Formula & Symmetry & Case & Theory & Remark & Result & experiment \\
\hline
SrScS2 & P4/mmm & - & r2SCAN & - & ρ 3.643 g/cm^3; mean nearest-neighbour (NN) spacing 2.815 Å & - \\
Hg4SSe2Te & Pmm2 & - & r2SCAN & - & ρ 7.706 g/cm^3; mean nearest-neighbour (NN) spacing 2.672 Å & - \\
C2H6N4Se2 & P21/c & at a pressure of 3 GPa & HSE06+D3 & - & ρ 2.888 g/cm^3; mean nearest-neighbour (NN) spacing 1.182 Å; minimum first-shell coordination distance d_min of H 1.020 Å; maximum distance from H to its first-shell neighbors 1.031 Å; ΔV/V0 -12.56 % & - \\
Mn2Rh5Cu & I4/mmm & - & PBEsol & not the ground state & ρ 10.96 g/cm^3; mean nearest-neighbour (NN) spacing 2.633 Å; lattice parameter along the a axis 5.314 Å; lattice parameter c 7.380 Å; mean distance d_avg of the 12 nearest atoms from the Mn site 2.641 Å & - \\
La2Bi2In2O & I4/mmm & - & r2SCAN & - & ρ 7.577 g/cm^3; mean nearest-neighbour (NN) spacing 2.697 Å; lattice parameter along the a axis 5.102 Å; lattice parameter c 15.85 Å; mean distance d_avg of the 2 nearest atoms from the Bi site 2.551 Å & - \\
CsS3Cl & R3m & - & PBEsol & - & ρ 2.253 g/cm^3; mean nearest-neighbour (NN) spacing 2.526 Å; lattice parameter along the a axis 6.941 Å; lattice parameter c 14.02 Å; mean first-shell distance ⟨R⟩ for the S site 2.124 Å & - \\
ordered Hf0.5Ti1.5Sn & P3m1 & - & r2SCAN & - & ρ 8.144 g/cm^3; mean nearest-neighbour (NN) spacing 2.783 Å; lattice parameter along the a axis 4.809 Å; lattice parameter c 11.39 Å & - \\
Au8AgPb2 & C2/m & - & PBEsol & - & ρ 16.22 g/cm^3; mean nearest-neighbour (NN) spacing 2.814 Å; lattice parameter along the a axis 17.98 Å; b 3.854 Å; lattice parameter c 6.508 Å; conventional-cell β 107.7 ° & - \\
Mg3SnSe4 & I-42m & - & r2SCAN & - & ρ 3.649 g/cm^3; mean nearest-neighbour (NN) spacing 2.617 Å; lattice parameter along the a axis 6.170 Å; lattice parameter c 12.13 Å; mean distance d_avg of the 4 nearest atoms from the Mg site 2.586 Å & - \\
Ag3AlS4 & I-42m & - & r2SCAN & - & ρ 4.526 g/cm^3; mean nearest-neighbour (NN) spacing 2.340 Å; lattice parameter along the a axis 5.594 Å; lattice parameter c 11.23 Å; mean distance d_avg of the 4 nearest atoms from the Ag site 2.489 Å & - \\
PdTl6 & P4/mmm & - & r2SCAN & - & ρ 11.30 g/cm^3; mean nearest-neighbour (NN) spacing 3.044 Å; lattice parameter along the a axis 4.801 Å; lattice parameter c 8.501 Å; mean first-shell distance ⟨R⟩ for the Tl site 3.350 Å & - \\
Pd5Ni4 & I4/mmm & - & PBEsol & - & ρ 11.01 g/cm^3; mean nearest-neighbour (NN) spacing 2.590 Å; lattice parameter along the a axis 7.966 Å; lattice parameter c 3.647 Å; mean distance d_avg of the 12 nearest atoms from the Pd site 2.638 Å & - \\
K8NaLi3As4 & Imm2 & - & r2SCAN & - & ρ 2.271 g/cm^3; mean nearest-neighbour (NN) spacing 3.133 Å; lattice parameter along the a axis 5.077 Å; b 21.57 Å; lattice parameter c 8.765 Å; mean first-shell distance ⟨R⟩ for the As site 3.139 Å & - \\
V3Ga & P63/mmc & - & r2SCAN & - & ρ 6.784 g/cm^3; mean nearest-neighbour (NN) spacing 2.616 Å; lattice parameter along the a axis 5.390 Å; lattice parameter c 4.330 Å; mean distance d_avg of the 12 nearest atoms from the Ga site 2.699 Å & V3Ga (Pm-3n): density = 6.64 g/cm³ (x-ray lattice parameters) \\
Ca2NbO3 & C2/m & - & r2SCAN & - & ρ 4.922 g/cm^3; conventional-cell β 124.3 ° & - \\
Mo3PtS4Te4 & R3m & - & r2SCAN & - & ρ 6.797 g/cm^3; mean nearest-neighbour (NN) spacing 2.493 Å; lattice parameter along the a axis 7.180 Å; lattice parameter c 18.41 Å; mean distance d_avg of the 3 nearest atoms from the Mo site 2.343 Å & - \\
Ni2Cu7 & Immm & - & PBEsol & - & ρ 9.378 g/cm^3; mean nearest-neighbour (NN) spacing 2.468 Å; lattice parameter along the a axis 2.494 Å; b 3.544 Å; lattice parameter c 22.53 Å; mean distance d_avg of the 11 nearest atoms from the Ni site 2.482 Å & - \\
Mn2Ni3 & I4/mmm & - & r2SCAN & not the ground state & ρ 7.904 g/cm^3; mean nearest-neighbour (NN) spacing 2.488 Å; lattice parameter along the a axis 2.881 Å; lattice parameter c 14.48 Å; mean distance d_avg of the 10 nearest atoms from the Ni site 2.573 Å & - \\
Ir8CuAg & P4/m & - & r2SCAN & - & ρ 19.97 g/cm^3; mean nearest-neighbour (NN) spacing 2.659 Å; lattice parameter along the a axis 6.081 Å; lattice parameter c 3.842 Å; mean distance d_avg of the 12 nearest atoms from the Ir site 2.718 Å & - \\
Ba2FePbC6 & P4/mmm & - & PBEsol & - & ρ 6.407 g/cm^3; mean nearest-neighbour (NN) spacing 2.202 Å; lattice parameter along the a axis 4.262 Å; lattice parameter c 8.700 Å; mean first-shell distance ⟨R⟩ for the C site 2.064 Å & - \\
Y3IrZn2 & P4/mmm & - & r2SCAN & - & ρ 7.535 g/cm^3; mean nearest-neighbour (NN) spacing 3.009 Å; lattice parameter along the a axis 3.500 Å; lattice parameter c 10.61 Å; mean distance d_avg of the 8 nearest atoms from the Ir site 2.976 Å & - \\
Cd4ZnS3Te2 & Cm & - & r2SCAN & - & ρ 5.179 g/cm^3; mean nearest-neighbour (NN) spacing 2.526 Å; lattice parameter along the a axis 14.19 Å; b 4.294 Å; lattice parameter c 10.50 Å; conventional-cell β 119.7 ° & - \\
ScAg2Zn & Fm-3m & - & PBEsol & - & ρ 7.978 g/cm^3; mean nearest-neighbour (NN) spacing 2.804 Å; lattice parameter along the a axis 6.475 Å; mean distance d_avg of the 8 nearest atoms from the Ag site 2.804 Å & - \\
ordered Ta0.75Nb0.25Al3 & Im-3m & - & r2SCAN & - & ρ 6.367 g/cm^3; mean nearest-neighbour (NN) spacing 2.804 Å; lattice parameter along the a axis 7.940 Å; mean distance d_avg of the 12 nearest atoms from the Ta site 2.806 Å & - \\